Calculations on an In atom (neighbours O at 2.11, 2.13, 2.20, 2.24, 2.25 and 2.38 Å; nearest metal Ga at 3.04 Å; 3.68 Å from the defect) at interstitial H (charge 0; as a hydroxyl; nearest metals Ga at 2.4 Å, Zn at 2.6 Å, In at 2.7 Å, Ga at 3.2 Å and Zn at 3.2 Å) in low-density a-InGaZnO$_{4}$ model with ρ = 4.75 g·cm⁻³ with LAK on r²SCAN geometries (remark: not checked against measurements; a learned potential made the glass; it may ionize in a larger cell; the isotropic part lacks core polarization) yield an isotropic hyperfine interaction with the indium-115 nucleus of 192 MHz, a ¹¹⁵In hyperfine coupling tensor principal component (smallest in magnitude) of 191 MHz, an intermediate-magnitude principal value of the ¹¹⁵In hyperfine tensor of 192 MHz and a ¹¹⁵In HFCC (largest-magnitude principal component) of 194 MHz. Calculations on an In atom (neighbours O at 2.04, 2.10, 2.10 and 2.32 Å; nearest metal In at 3.16 Å; 1.62 Å from the defect) at an O vacancy with one H 3.3 Å away (charge 0; as H on metal; the missing O was bonded to 3 In; the metals nearest to the vacant site are In at 1.6 Å, In at 2.1 Å, In at 2.4 Å, In at 3.1 Å and In at 3.8 Å) in amorphous In2O3 with HSE06 on r²SCAN geometries (remark: not checked against measurements; a learned potential made the glass; this method's Ga and In couplings were 30 to 70% too small in two measured radicals; the isotropic part lacks core polarization; this form is never the stable one in HSE06) yield an isotropic hyperfine interaction with the indium-115 nucleus of 1355 MHz, a ¹¹⁵In hyperfine coupling tensor principal component (smallest in magnitude) of 1301 MHz, an intermediate-magnitude principal value of the ¹¹⁵In hyperfine tensor of 1306 MHz and a ¹¹⁵In HFCC (largest-magnitude principal component) of 1458 MHz. Calculations on an In atom (neighbours O at 2.15, 2.15, 2.16, 2.27 and 2.32 Å; nearest metal Ga at 3.07 Å; 2.19 Å from the defect) with the most spin in its sphere at an O vacancy with one H 2.0 Å away (charge 0; as H on metal; the missing O was bonded to 2 In and 2 Zn; the metals nearest to the vacant site are In at 2.1 Å, In at 2.2 Å, Zn at 2.2 Å, Zn at 2.4 Å and Zn at 3.4 Å) in a-InGaZnO (In:Ga:Zn = 2:1:1) with HSE06 on r²SCAN geometries (remark: not checked against measurements; a learned potential made the glass; it may ionize in a larger cell; this method's Ga and In couplings were 30 to 70% too small in two measured radicals; the isotropic part lacks core polarization; this form is never the stable one in HSE06) yield an isotropic hyperfine interaction with the indium-115 nucleus of 2350 MHz, a ¹¹⁵In hyperfine coupling tensor principal component (smallest in magnitude) of 2301 MHz, an intermediate-magnitude principal value of the ¹¹⁵In hyperfine tensor of 2303 MHz and a ¹¹⁵In HFCC (largest-magnitude principal component) of 2445 MHz. Calculations on an In atom (neighbours O at 2.10, 2.12, 2.14, 2.15 and 2.18 Å; nearest metal Zn at 3.10 Å; 4.58 Å from the defect) at an O vacancy with one H 3.3 Å away (charge 0; as H on metal; the missing O was bonded to 1 Ga and 3 Zn; the metals nearest to the vacant site are Ga at 1.7 Å, In at 1.9 Å, Zn at 2.2 Å, Ga at 3.3 Å and In at 3.8 Å) in a-InGaZnO (In:Ga:Zn = 3:2:1) with r2SCAN meta-GGA (remark: not checked against measurements; a learned potential made the glass; this method's Ga and In couplings were 30 to 70% too small in two measured radicals; the isotropic part lacks core polarization; this form is never the stable one in HSE06) yield an isotropic hyperfine interaction with the indium-115 nucleus of 91.6 MHz, a ¹¹⁵In hyperfine coupling tensor principal component (smallest in magnitude) of 88.9 MHz, an intermediate-magnitude principal value of the ¹¹⁵In hyperfine tensor of 89.2 MHz and a ¹¹⁵In HFCC (largest-magnitude principal component) of 96.7 MHz.